At the mTASK level, Al6Ni (R-3) shows a density of states within about 0.2 eV of the Fermi level of 0.336 states/eV per atom.
According to PET-OMAD-S (machine-learned potential), the neutral Hg_Te defect (next to 3 Cd and 1 Zn) in ZnHgCd4Te6 (R3) (24 atoms per supercell, pure elements as reference) has a formation energy of 2.4 eV.